A surface Mo atom (bonded to 10 Mo, and to Cl of the adsorbate; level with the adsorbate-free surface's top heavy atom; one of 6 alike) beside reacted Cl2 (split into 2 × Cl (on Mo)) on pristine molybdenum (110) substrate (surface coverage 0.89 nm⁻²) was studied in r2SCAN on r2SCAN+rVV10 geometries (remark: other products may be lower), where its Mo Bader charge (ground state) equals 0.11 e, its Q_Bader of Mo (final state, incl. core-hole charge) equals -0.30 e and its difference between the highest and lowest initial-state Mo 3d5/2 shifts of like atoms equals 0.06 eV.